{"compound": "Al8 Mn3 O16 Zn1(110) slab", "space_group": "P-4m2", "system": "different surface termination", "method": "r²SCAN+U", "remark": "may be polar", "surface energy σ [J m⁻²]": 1.94}
{"compound": "LuZnBe(PO4)F4", "space_group": "I-4m2", "method": "r²SCAN", "E_f [eV/atom]": -3.11}
{"compound": "Al2 Ca1 Li2 Mg4 N6(112) slab", "space_group": "P-1", "method": "r²SCAN", "remark": "may be polar", "surface energy σ [J m⁻²]": 1.39}
{"compound": "K2C2O4·H2O(100) slab", "space_group": "C2/c", "method": "r²SCAN", "surface energy σ [J m⁻²]": 0.25}
{"compound": "Mg2RhBeB5", "space_group": "Pbam", "system": "(041) surface", "method": "r²SCAN", "work function φ [eV]": 3.96}
{"compound": "Ga3 Pa1", "space_group": "P63/mmc", "method": "r²SCAN", "G-modulus [GPa]": 57, "modulus of elasticity [GPa]": 145}
{"compound": "BiCu16Hg8Si7Te31I", "space_group": "Cm", "system": "(11-1) surface", "method": "r²SCAN", "surface energy σ [J m⁻²]": 0.29}
{"compound": "Ag4Au9", "space_group": "Fm-3m", "system": "(100) surface", "method": "r²SCAN", "surface energy σ [J m⁻²]": 1.02}